Calculations on initially bare InP(110), after adsorbing 6.1 HF per nm² (1.47 nm² cell) with r²SCAN+rVV10 (remark: from a provisional projection) yield a mean ICOHP of the intact back bonds to P before the modification (surface In bonded to 2 F of the added atoms) of -4.89 eV and a mean ICOHP of the intact back bonds to P after the modification (surface In bonded to 2 F of the added atoms) of -4.23 eV.